{"compound": "Zr3Ni4Si4", "space_group": "Immm", "method": "DFT (r2SCAN)", "C44 [GPa]": 114, "C55 [GPa]": 115, "C66 [GPa]": 138}
{"compound": "CuInHfS3", "space_group": "P2_1/m", "method": "DFT (r2SCAN)", "C11 [GPa]": 46.6, "C12 [GPa]": 23.2, "C13 [GPa]": 33.3, "C22 [GPa]": 112, "C23 [GPa]": 23.8, "C33 [GPa]": 79.6}
{"compound": "Ba7AgGa5Se15", "space_group": "P31c", "method": "r2SCAN+rVV10", "C11 [GPa]": 53.0, "C12 [GPa]": 27.5, "C13 [GPa]": 18.1, "C33 [GPa]": 77.3, "C44 [GPa]": 13.1, "C15 [GPa]": -0.2}
{"compound": "Co(N2H5)2(SO4)2", "space_group": "P-1", "method": "r2SCAN+U+rVV10", "C24 [GPa]": -5.9, "C25 [GPa]": 2.4, "C26 [GPa]": 5.8, "C34 [GPa]": -5.8, "C35 [GPa]": -0.3, "C36 [GPa]": -2.5}
{"compound": "Zr5InPb3", "space_group": "P6_3/mcm", "method": "DFT (r2SCAN)", "C11 [GPa]": 191, "C12 [GPa]": 72.9, "C13 [GPa]": 51.7, "C33 [GPa]": 200, "C44 [GPa]": 56.2}
{"compound": "MnPtAl", "space_group": "P6_3/mmc", "method": "DFT (r2SCAN)", "C11 [GPa]": 282, "C12 [GPa]": 144, "C13 [GPa]": 79.5, "C33 [GPa]": 232, "C44 [GPa]": 32.7}
{"compound": "La7Rh5", "space_group": "C2/m", "method": "DFT (r2SCAN)", "C11 [GPa]": 89.9, "C12 [GPa]": 51.4, "C13 [GPa]": 40.5, "C22 [GPa]": 91.8, "C23 [GPa]": 39.2, "C33 [GPa]": 85.4}
{"compound": "Mg8In3", "space_group": "C2/m", "method": "DFT (r2SCAN)", "C46 [GPa]": -0.5}
{"compound": "wurtzite-stannite Cu2MnGeSe4", "method": "DFT (r2SCAN)", "C44 [GPa]": 20.8, "C55 [GPa]": 20.4, "C66 [GPa]": 22.1}
{"compound": "Zr2Nb2Ru", "space_group": "I4/mmm", "method": "DFT (r2SCAN)", "C11 [GPa]": 257, "C12 [GPa]": 95.4, "C13 [GPa]": 107, "C33 [GPa]": 250, "C44 [GPa]": 42.8, "C66 [GPa]": 51.8}
{"compound": "AgBi6S9", "space_group": "C2/m", "method": "r2SCAN+rVV10", "C46 [GPa]": 0.7}
{"compound": "TiMn6Si6", "space_group": "P6/mmm", "method": "DFT (r2SCAN)", "C11 [GPa]": 351, "C12 [GPa]": 80.1, "C13 [GPa]": 71.1, "C33 [GPa]": 406, "C44 [GPa]": 114}
{"compound": "Bi4O5Br2", "space_group": "P2_1", "method": "DFT (r2SCAN)", "C44 [GPa]": 21.2, "C55 [GPa]": 22.1, "C66 [GPa]": 17.9, "C15 [GPa]": 9.0, "C25 [GPa]": -0.6, "C35 [GPa]": 12.0}
{"compound": "CuAgAu4", "space_group": "C2/m", "method": "DFT (r2SCAN)", "C46 [GPa]": 1.6}
{"compound": "PtIn2", "space_group": "Fm-3m", "method": "DFT (r2SCAN)", "C11 [GPa]": 147, "C12 [GPa]": 88.9, "C44 [GPa]": 33.1}
{"compound": "NiB4", "space_group": "R-3m", "method": "DFT (r2SCAN)", "C11 [GPa]": 415, "C12 [GPa]": 121, "C13 [GPa]": 179, "C33 [GPa]": 578, "C44 [GPa]": 212, "C14 [GPa]": 22.9}
{"compound": "CuFeAu2O6", "space_group": "C2/c", "method": "r2SCAN+U", "C44 [GPa]": 71.9, "C55 [GPa]": 90.9, "C66 [GPa]": 82.0, "C15 [GPa]": 5.4, "C25 [GPa]": 8.6, "C35 [GPa]": 7.1}
{"compound": "RhPtZn4Si2", "space_group": "P-6m2", "method": "DFT (r2SCAN)", "C11 [GPa]": 282, "C12 [GPa]": 165, "C13 [GPa]": 56.4, "C33 [GPa]": 260, "C44 [GPa]": 42.3}
{"compound": "Nb4CTe5", "space_group": "C2/m", "method": "DFT (r2SCAN)", "C44 [GPa]": 36.9, "C55 [GPa]": 32.3, "C66 [GPa]": 37.1, "C15 [GPa]": -2.8, "C25 [GPa]": -9.1, "C35 [GPa]": -15.5}
{"compound": "Sr2BiMnS5", "space_group": "Cmc2_1", "method": "DFT (r2SCAN)", "C44 [GPa]": 11.2, "C55 [GPa]": 32.7, "C66 [GPa]": 24.6}
{"compound": "C7H14N4O5S", "space_group": "P1", "method": "r2SCAN+rVV10", "C45 [GPa]": 9.0, "C46 [GPa]": 1.5, "C56 [GPa]": 1.2}
{"compound": "C10H11MnO3", "space_group": "P2_1/m", "method": "r2SCAN+rVV10", "C11 [GPa]": 20.1, "C12 [GPa]": 10.5, "C13 [GPa]": 9.0, "C22 [GPa]": 21.6, "C23 [GPa]": 3.7, "C33 [GPa]": 22.6}
{"compound": "Mg3Ti2VN6", "space_group": "P-1", "method": "DFT (r2SCAN)", "C11 [GPa]": 418, "C12 [GPa]": 49.3, "C13 [GPa]": 91.1, "C22 [GPa]": 405, "C23 [GPa]": 118, "C33 [GPa]": 352}
{"compound": "Mg2HfZr2", "space_group": "I4/mmm", "method": "DFT (r2SCAN)", "C11 [GPa]": 142, "C12 [GPa]": 22.1, "C13 [GPa]": 54.8, "C33 [GPa]": 77.9, "C44 [GPa]": 66.9, "C66 [GPa]": 26.2}